Simulation summary

Crystal, Theory, Remark, Result
V_O+2H complex in a-InGaZnO (In:Ga:Zn = 3:1:2), r2SCAN meta-GGA, a learned potential made the glass; not checked against measurements, "spread (1σ) over sites in the smallest single-hop diffusion barrier of H among the cations, charge state 0 0.30 eV"
F_i in a-In-Ga-Zn-O (In:Ga:Zn = 2:1:3), DD-PBE0, a learned potential made the glass; not checked against measurements; a lower hop is often missed; one hop doesn't show how mobile it is, site-to-site standard deviation of the lowest single-hop migration barrier of F in charge state -1 0.27 eV
a-In2O3:H_i, HSE06 hybrid DFT, a learned potential made the glass; not checked against measurements; in r2SCAN it would probably ionise first at some sites; a larger cell would probably lower r2SCAN's barrier at some sites, "spread (1σ) over sites in the smallest single-hop diffusion barrier of H among the cations, charge state -1 0.35 eV"
interstitial O in amorphous InGaZnO4 of low density (4.75 g/cm³), HISS, a learned potential made the glass; not checked against measurements; a lower hop is often missed, "standard deviation over sites of the lowest single-hop barrier (charge -2, the spare oxide ion moves on) 0.33 eV"
a-In-Sb-O (In:Sb = 5:1) containing an H_i defect, HSE06 hybrid DFT, a learned potential made the glass; not checked against measurements; in r2SCAN it would probably ionise first at some sites, "spread (1σ) over sites in the smallest single-hop diffusion barrier of H among the cations, charge state -1 0.13 eV"
F occupying the oxygen site in amorphous 1:3:6 In-Ga-Zn oxide, DD-PBE0, a learned potential made the glass; not checked against measurements; a lower hop is often missed; one hop doesn't show how mobile it is, site-to-site standard deviation of the lowest single-hop migration barrier of F in charge state +1 0.56 eV
interstitial H in amorphous In-Y oxide (In:Y = 5:1), DD-PBE0, a learned potential made the glass; not checked against measurements; in r2SCAN it would probably ionise first at some sites, "spread (1σ) over sites in the smallest single-hop diffusion barrier of H among the cations, charge state -1 0.34 eV"
Cl on O's site in amorphous In-Ga-Zn oxide (In:Ga:Zn = 5:1:3), HSE06 (relaxed in HSE06), a learned potential made the glass; not checked against measurements; a lower hop is often missed; one hop doesn't show how mobile it is, site-to-site standard deviation of the lowest single-hop migration barrier of Cl in charge state +1 0.70 eV
Cl occupying the oxygen site in amorphous 4:1:1 In-Ga-Zn oxide, HISS, a learned potential made the glass; not checked against measurements; a lower hop is often missed; one hop doesn't show how mobile it is; the sites that gave a value needn't be typical, site-to-site standard deviation of the lowest single-hop migration barrier of Cl in charge state +1 0.69 eV
H_i in a-In-Mg-Zn-O (In:Mg:Zn = 3:1:2), HSE06 hybrid DFT, a learned potential made the glass; not checked against measurements; in r2SCAN it would probably ionise first at some sites, "spread (1σ) over sites in the smallest single-hop diffusion barrier of H among the cations, charge state -1 0.35 eV"
one H sitting in an O vacancy of amorphous Ga-Zn oxide having Ga:Zn = 1:5, r2SCAN meta-GGA, a learned potential made the glass; not checked against measurements, "spread (1σ) over sites in the smallest single-hop diffusion barrier of H among the cations, charge state +1 0.53 eV"